Ga4AlAs5 (space group I-4), +1.5% biaxial strain in the (001) plane, other dimensions held by r²SCAN → average nearest-neighbor distance ⟨d_NN⟩ 2.478 Å, smallest first-neighbour distance of aluminum 2.478 Å, distance from aluminum to the furthest atom in its first coordination sphere 2.478 Å
ordered Hf1.5Ti0.5Ni3 (space group Amm2) by PBEsol+DMFT → largest screened d-shell local moment in the paramagnetic phase 0.115 μB, instantaneous d-shell moment (maximum over sites) 1.613 μB, effective mass enhancement 1.199
CdPtSi (space group Pnma) by r²SCAN → atomic volume 16.9 Å3/atom
AlLi2Pd (space group F-43m) by GW (G0W0 from PBEsol) → density of states within about 0.2 eV of the Fermi energy 0.366 states/eV per atom, Fermi velocity averaged over the Fermi surface 8.472 10⁵ m/s
CsIF (space group I4/mmm) by GGA-PBEsol → hole conductivity effective mass (directional harmonic mean) 1.441 m₀, VRH shear modulus G 6.89 GPa, E_VRH 18.39 GPa, elastic stiffness constant C11 23.48 GPa, elastic stiffness constant C12 9.43 GPa
TaPt (space group Pm-3m) by mBEEF → atomic volume 16.3 Å3/atom
Al3GaLa2Ni4 (space group P-4m2) by mBEEF → formation energy per atom -0.58 eV per atom
AsGeSc4Te2 (space group P2/m) by PET-OMat-S (machine-learned potential) → atomic volume 23.3 Å3/atom
Li3PSe4 (space group Pmn21), -2.4% biaxial strain in the (010) plane, other dimensions held by HISS (remark: doubtful) → CBM effective mass 0.69 m₀
Ag2AuNi (space group P4/mmm), pressurized to 1.5 GPa by MVS → Fermi velocity averaged over the Fermi surface 4.897 10⁵ m/s
Cl2NbS (space group C2) by r2SCAN+D3(BJ) → formation energy per atom -1.32 eV per atom
Ga3Pd2U (space group P6/mmm) by HSE (remark: not the ground state) → magnetic moment 0.44 μ_B/atom
HfSTaTe3 (space group P3m1) by r2SCAN+D3(BJ) → ρ_calc 8.054 g/cm^3, average nearest-neighbor distance ⟨d_NN⟩ 2.728 Å, unit-cell parameter a 3.735 Å, unit-cell edge length c 13.21 Å, average distance from the Hf site to its 6 nearest neighbors 2.839 Å
AlHgZr2 (space group P4/mmm) by HSE → density of states within about 0.2 eV of the Fermi energy 0.482 states/eV per atom, Fermi velocity averaged over the Fermi surface 6.220 10⁵ m/s
Al6Ti (space group C2/m) by PET-OMAD-S (machine-learned potential) → formation energy per atom -0.12 eV per atom
BiO6PtTl (space group P312) by SOGGA → theoretical energy band gap 0.00 eV
cubic perovskite lead metastannate (space group Pm-3m) by GGA-PBEsol → CBM effective mass 0.24 m₀
FeNi12Sn3 (space group P4/mmm) by MACE-MPA-0 (machine-learned potential) → K_0 177 GPa
Ca4HfO8Pt (space group P2/m) by GGA-PBEsol → optical transition energy (median) 7.491 eV
CuFeNi6 (space group P4/mmm) by HSE (remark: doubtful) → formation energy per atom -0.12 eV per atom
MnSe (space group P63/mmc) by PET-OMat-S (machine-learned potential) (remark: not the ground state) → VRH shear modulus G 27.77 GPa, E_VRH 61.94 GPa, elastic stiffness constant C11 68.99 GPa, elastic stiffness constant C12 15.97 GPa, elastic stiffness constant C13 1.33 GPa, elastic stiffness constant C33 67.47 GPa
MoO2PSr (space group P4/mmm), pressurized to 16 GPa by HSE → density of states within about 0.2 eV of the Fermi energy 0.183 states/eV per atom
CaAuAs (space group P-6m2) by SCAN+rVV10 → atomic volume 22.1 Å3/atom
Lu2Ni2O7 (space group Fd-3m) by HISS → K_0 242 GPa